DFT results

compound  symmetry  case  functional  remark  formation energy [eV]
Ag2SnSbTe4  P2/m  V_Ag^× center (site 1 of 2), 32-atom cell, chemical potentials of the pure elements  HSE06  doubtful: it includes the strain energy of another functional's geometry  0.22
Ti3CuZn2  P4/mmm  V_Ti^× center (next to 4 Cu, 4 Ti and 4 Zn), 24-atom cell, chemical potentials of the pure elements  r2SCAN  -  2.18
Ge6S3SeTe2  Pm  V_Se^× center, 48-atom cell, chemical potentials of the pure elements  r2SCAN  doubtful: it includes the strain energy of another functional's geometry  2.02
cubic BaSnO3  -  Cu_i^× center, 40-atom cell, chemical potentials of the pure elements  HSE06  doubtful: it includes the strain energy of another functional's geometry  4.57